Simulation summary

rhombohedral ZnIn₄As₄S in R3m, #160
functional: rev-vdW-DF2
heat of formation: -0.28 eV atom⁻¹

Sc6AsPS4 in C2/m
functional: PET-MAD-S 1.6 (machine-learned potential)
remark: without LO-TO splitting
ω_max(Γ): 334 1/cm